Calculated properties

Mo(CH2CHCHCH2)2 adsorbed on Mo(110); rev-vdW-DF2 (remark: this method missed its lab check); E_f [reference phases: Mo(s), CH₄(g), H₂(g)]: 4.94 eV
one absorbed water molecule (undissociated or split into a hydroxyl pair) in an amorphous oxide with cation ratio In:Ga:Zn = 3:1:1, at a site beside a void where it rests at charge 0 as two hydroxyls, with O bonded to In at 2.20 Å, In at 2.21 Å, In at 2.42 Å, and O bonded to Ga at 1.88 Å, In at 2.16 Å, Fermi level at the conduction band minimum, against water vapour; DD-PBE0 (remark: a learned potential made the glass; not checked against measurements, and a related check on crystals missed; without dispersion; one site in one model); formation energy in charge state 0: -1.06 eV
CH2CHCHCH2O adsorbed on Ru(0001); rev-vdW-DF2 (remark: this method missed its lab check); energy of formation from CH₄(g), H₂O(g) and H₂(g): 2.64 eV
SiH₃ on acac-precovered Rh(111) (1.3 acac/nm²), 1.57 nm² cell, acac: acetylacetonate; r2SCAN+rVV10//rev-vdW-DF2 (remark: the same calculation in rev-vdW-DF2 missed its lab check on clean surfaces; a bond is so stretched that an adsorbate may be little more than its pieces; an adsorbed state may be short-lived; the slab's lower magnetic state isn't used); formation energy referenced to gas-phase SiH₄ and H₂: -2.56 eV
CH₃NC(CH₂)N adspecies on the Al termination of RuAl(100); rev-vdW-DF2 (remark: this method missed its lab check); energy of formation from CH₄(g), NH₃(g) and H₂(g): 1.91 eV
O interstitial in amorphous In-Ga-Zn-O (In:Ga:Zn = 1:3:6), at a site where it rests at charge 0 as a peroxide ion, with O bonded to Ga at 1.95 Å, Zn at 2.00 Å, Zn at 2.23 Å, and O bonded to In at 2.31 Å, In at 2.36 Å, Fermi level at the conduction band minimum, against ½O2; HISS (remark: a learned potential made the glass; not checked against measurements, and a related check on crystals missed; a single hole may be bound too weakly; one site in one model); formation energy in charge state -1: 0.08 eV
Ir(CO)4 adsorbed on Ir(111); rev-vdW-DF2 (remark: this method missed its lab check; a ligand is bound by another atom than usual; some starts fell apart, so it may be short-lived); formation energy relative to Ir(s), CH₄(g), H₂O(g) and H₂(g): 4.98 eV
self-trapped holes (a peroxide at charge +2) in amorphous InGaZnO4, on atoms within a few Å of an O site at the top of the valence band, originally bonded to Zn at 1.97 Å, Ga at 1.99 Å, In at 2.13 Å, Zn at 2.16 Å, Fermi level at the conduction band minimum, against the perfect film; HISS (remark: a learned potential made the glass; not checked against measurements, and a related check on crystals missed; a single hole may be bound too weakly; one site in one model); formation energy in charge state +1: 2.85 eV
Al(C₂H₅)Br adsorbate on γ-phase TiAl(110) with Al termination; r2SCAN+rVV10//rev-vdW-DF2 (remark: the same calculation in rev-vdW-DF2 missed its lab check; the slab's lower magnetic state isn't used); formation energy relative to Al(s), HBr(g), CH₄(g) and H₂(g): -1.08 eV
molecular O₂ trapped interstitially in an amorphous In/Ga/Zn oxide, In:Ga:Zn = 1:3:2, at a site beside a void where it rests at charge 0 as a triplet O2 molecule, with O bonded to no metal, and O bonded to no metal, Fermi level at the conduction band minimum, against O2 gas; r2SCAN (remark: a learned potential made the glass; not checked against measurements, and a related check on crystals missed; without dispersion; one site in one model); formation energy in charge state 0: 0.77 eV; formation energy in charge state -1: -0.08 eV; formation energy in charge state -2: -0.75 eV
atomic Al adsorbed on Al/Ni-terminated NiAl(110) precovered with 10.7 O per nm², 0.94 nm² cell; RPBE//rev-vdW-DF2 (remark: the same calculation in rev-vdW-DF2 missed its lab check on clean surfaces); formation energy against Al(s): -0.93 eV; adsorption energy penalty vs. the clean surface (positive = weaker binding): -1.26 eV
B2 adsorbed on Al-terminated Al3Ti(110); r2SCAN+rVV10//rev-vdW-DF2 (remark: the same calculation in rev-vdW-DF2 missed its lab check); formation energy referenced to gas-phase BH₃ and H₂: -1.39 eV
SiHBr on Si-terminated h-MoSi₂(10-11); rev-vdW-DF2 (remark: this method missed its lab check); energy of formation from SiH₄(g), HBr(g) and H₂(g): -1.75 eV
O interstitial in amorphous In-Ga-Zn-O (In:Ga:Zn = 4:2:3), at a site where it rests at charge 0 as a peroxide ion, with O bonded to Zn at 1.91 Å, Zn at 2.05 Å, and O bonded to In at 2.13 Å, In at 2.28 Å, In at 2.52 Å, Fermi level at the conduction band minimum, against ½O2; DD-PBE0 (remark: a learned potential made the glass; not checked against measurements, and a related check on crystals missed; one site in one model); formation energy in charge state 0: 0.68 eV; formation energy in charge state -2: -0.58 eV
SiH₂Br on the Si/Ti-terminated C54 TiSi₂(131) surface (a < b < c setting); r2SCAN+rVV10//rev-vdW-DF2 (remark: the same calculation in rev-vdW-DF2 missed its lab check); energy of formation from SiH₄(g), HBr(g) and H₂(g): -2.51 eV
Cu(111) with adsorbed CH₃C(N)NC(CH)O; rev-vdW-DF2 (remark: this method missed its lab check); reaction energy of formation from gaseous CH₄, H₂O, NH₃ and H₂: 6.97 eV
cyclo[C(CHCH)CHCHCHCH] adsorbed on Co(0001); RPBE//rev-vdW-DF2 (remark: the same calculation in rev-vdW-DF2 missed its lab check); formation energy referenced to gas-phase CH₄ and H₂: 9.27 eV
Hf-site Ti near the a-HfO₂/a-SiO₂ interface, 0.4 Å into the amorphous HfO2 from interface 2, at a site bonded to 7 O, Fermi level at the VBM of amorphous HfO2, against hcp Ti and hcp Hf; HISS (remark: one site in one model; includes a wider rearrangement of the stack; not converged with the cell's size; a hybrid's energy for a metal is a doubtful reference; not checked against measurements); defect formation energy in charge state -3: 15.68 eV; defect formation energy in charge state -4: 21.44 eV
Ni(111) with adsorbed CHNC; optB88-vdW//rev-vdW-DF2 (remark: the same calculation in rev-vdW-DF2 missed its lab check); energy of formation from CH₄(g), NH₃(g) and H₂(g): 3.84 eV
substitutional chlorine impurity (Cl_O) in amorphous In-Ga-Zn-O of composition In:Ga:Zn = 3:2:1, at an O site originally bonded to Ga at 1.84 Å, In at 2.08 Å, In at 2.11 Å, Fermi level at the conduction band minimum, against ½Cl2 and ½O2; HISS (remark: a learned potential made the glass; not checked against measurements; one site in one model; the ion has left its site, so it's more like an interstitial near a neutral vacancy); formation energy in charge state -1: 4.10 eV
Rh(C2H4) adsorbed on Si-terminated MnP-type RhSi(011) (axes b < a < c); rev-vdW-DF2 (remark: this method missed its lab check); E_f [reference phases: Rh(s), CH₄(g), H₂(g)]: 1.46 eV
interstitial O₂ in a-Ga₂O₃, at a site beside a void where it rests at charge 0 as a triplet O2 molecule, with O bonded to no metal, and O bonded to no metal, Fermi level at the conduction band minimum, against O2 gas; DD-PBE0 (remark: a learned potential made the glass; not checked against measurements, and a related check on crystals missed; without dispersion; one site in one model); formation energy in charge state 0: 1.73 eV; formation energy in charge state -1: 0.18 eV; formation energy in charge state -2: -1.95 eV
nitrogen substituting for oxygen in amorphous indium gallium oxide with In:Ga = 1:2, at an O site originally bonded to Ga at 1.94 Å, Ga at 1.97 Å, In at 2.19 Å, Fermi level at the conduction band minimum, against ½N2 and ½O2; HSE06 (remark: a learned potential made the glass; not checked against measurements, and a related check on crystals missed; one site in one model); formation energy in charge state +1: 5.92 eV; formation energy in charge state -1: 3.97 eV
substitutional nitrogen impurity (N_O) in amorphous In-Ga-Zn-O of composition In:Ga:Zn = 2:3:1, at an O site originally bonded to Ga at 1.85 Å, Ga at 2.02 Å, In at 2.09 Å, Fermi level at the conduction band minimum, against ½N2 and ½O2; r2SCAN (remark: a learned potential made the glass; not checked against measurements, and a related check on crystals missed; one site in one model); formation energy in charge state +1: 4.92 eV